GGA-PBEsol gives the step along [1-11] on the (110) surface of ruthenium aluminide in Pm3̄m (unreconstructed monatomic step, vicinal (4 3 1̄) surface, terrace width 8.5 Å, Ru atom with coordination number 12 (cutoff 3.09 Å)) an outward displacement from the bulk site (normal to the vicinal surface) of 0.14 Å, a mean change in its bond lengths from the bulk of 0.6 % and a centre of its occupied d states (relative to the Fermi level) of -2.14 eV.

r²SCAN gives the (100) surface of Pt2Si in I4/mmm (15.8 Å slab, relaxed in the 1×1 cell, cut between atomic planes 1.97 Å apart, with Pt and Si outermost on both sides, for the outermost Si atom) an outward displacement from the bulk site of 0.07 Å, a lateral displacement from the bulk site of 0.00 Å, a Bader charge of 1.36 e and a shortest Si-Pt distance of 2.404 Å.

GGA-PBEsol gives the open step along [11-2] on the (111) surface of copper in Fm3̄m (unreconstructed monatomic step, vicinal (132) surface, terrace width 5.0 Å, Cu atom with coordination number 6 (cutoff 3.03 Å)) an outward displacement from the bulk site (normal to the vicinal surface) of -0.16 Å, a mean change in its bond lengths from the bulk of -2.9 % and a centre of its occupied d states (relative to the Fermi level) of -2.33 eV.

GGA-PBEsol predicts that the step along [011] on the Al-ended (100) surface of nickel monoaluminide in Pm3̄m (stoichiometric step of single-layer height, not reconstructed, (2 1̄ 1) vicinal model, terrace width = 4.0 Å, energetically preferred edge termination (PBEsol, midpoint chemical potentials), lowest edge coordination number 6 at Al, reported for the Ni site of coordination number 13 (r_cut = 2.98 Å)) has an outward displacement from the bulk site (normal to the vicinal surface) of 0.00 Å, a mean change in its bond lengths from the bulk of -0.1 % and a centre of its occupied d states (relative to the Fermi level) of -2.37 eV.